Simulation summary

crystal, case, functional, remark, quadrupole coupling C_Q of ¹⁷O [MHz]
amorphous InGaZnO4 of low density (5.53 g/cm³), "O atom (bonded to 2 In and 1 Ga; 3.53 Å from the defect) at interstitial H (charge +1; as a hydroxyl; nearest metals In at 2.6 Å, Zn at 2.7 Å, In at 2.8 Å, Ga at 3.0 Å and In at 3.1 Å)", LAK on r²SCAN geometries, such values missed their lab check; a learned potential made the glass, 5.20